When the recoil ejection of HfF from the surface of initially bare monoclinic HfO2(-111), then modified (O replaced by 2 F: 0.8 per nm²) (kick along the outward normal to the group HfF as a whole with ligands that it shared with its neighbours, which has 5 Hf-O, 1 Hf-F and 1 F-Hf bonds to the surface and whose Hf lies 1.23 Å below the highest atom, 1.31 nm² cell at 0 K) is calculated with r2SCAN molecular dynamics (remark: not checked against measurements), the residual outward E_trans of escaped HfF₂O (est., E_recoil = 23.55 eV) is 3.49 eV and the residual outward E_trans of escaped HfF₂O (est., E_recoil = 30.91 eV) is 8.53 eV.